Crystal	Symmetry	Functional	Shear modulus [GPa]	Young's modulus [GPa]	experiment
Cu$_{3}$EuSr$_{2}$O$_{7}$	Pmmm, orthorhombic	r2SCAN	59	156	-
15R-ZnS	-	r2SCAN	35	92	ZnS (sphalerite, F-43m): shear modulus 31.5 GPa (298 K); ZnS (zinc blende, F-43m): Young's modulus 74.5 GPa
cubic perovskite PbCsF$_{3}$	-	r2SCAN+rVV10	19	49	-
FeV$_{3}$	Pm$\bar{3}$n, cubic	r2SCAN	89	230	-
AgPS$_{3}$	C2/m, monoclinic	r2SCAN	8	21	-
CaTi3N4	R-3m	r2SCAN	172	416	-
SiPN3	Cc	r2SCAN	117	277	-
Pd$_{2}$BaGe	Pmmn, orthorhombic	r2SCAN+rVV10	19	51	-
V$_{2}$CeCaO$_{8}$	I$\bar{4}$m2, tetragonal	r2SCAN+rVV10	43	116	-
1T-SiTe$_{2}$	-	r2SCAN+D4	11	30	-
Mn$_{3}$Tl$_{2}$S$_{6}$	C2/m, monoclinic	r2SCAN	20	53	-
SnHgCu$_{2}$Se$_{3}$S	Cm, monoclinic	r2SCAN+rVV10	21	58	-